Calculated properties

Within r2SCAN, CoFeO(AsO₄) (No. 15) is found to have a largest atomic magnetic moment of 3.82 μ_B, a spontaneous magnetization of 0.00 T and a min(E_non-FM) − E_FM of -91 meV per magnetic atom.
Experimentally, UCoGa5 (HoGa5Co type, P4/mmm) has a density of 8.88 g/cm³ (single crystal, X-ray density, X-ray diffraction). UCoGa5 (P4/mmm) (no spin) was studied in r2SCAN, where its density ρ equals 9.16 g/cm³, its E_coh equals 3.79 eV/atom and its density of states at the Fermi level equals 0.386 per eV per atom.